HISS predicts that Ba$_7$CaPb$_{16}$ [Pm, monoclinic] has a ΔE$_{mix}$ vs. Pnma BaPb$_2$ and Pnma CaPb$_2$ of -0.285 meV/atom. rVV10 gives a 2D form of ReMo2Se6 [Cm, no. 8] (1L nanosheet) a work function of 4.19 eV.